Simulation summary

ordered In$_{0.75}$Ga$_{0.125}$Al$_{0.125}$N (P3m1)
functional: HSE06@PBE
calculated band gap E$_{g}$: 1.30 eV

Li4TaCo3O8 (R-3m)
functional: PBEsol
remark: doubtful: the gap is so narrow that the bands may be crossed or inverted
calculated band gap E$_{g}$: 0.02 eV

MgTi2O4 (Fd-3m), +2% biaxial strain in the (001) plane
functional: PBEsol
calculated band gap E$_{g}$: 0.00 eV

ordered Sn$_{0.125}$Si$_{0.875}$ (P$\bar{4}$3m)
functional: r2SCAN
calculated band gap E$_{g}$: 0.39 eV

SnCd2F6 (I4/mmm)
functional: r2SCAN0
calculated band gap E$_{g}$: 3.88 eV

TaVO$_{5}$ (Cmcm)
functional: vdW-DF-cx
calculated band gap E$_{g}$: 1.02 eV

WPtSe$_{4}$ (P2/m), under 1.5 GPa
functional: LDA
calculated band gap E$_{g}$: 0.00 eV

ordered Sn$_{0.5}$Si$_{0.25}$Ge$_{0.25}$O$_{2}$ (Pmmm)
functional: PBE0@PBE
calculated band gap E$_{g}$: 3.63 eV